We ran RPBE on the (100) surface of MoTa (space group Cmmm, no. 65) (film thickness 11.3 Å) and found that its density of states at the Fermi level is 1.127 states/eV per atom.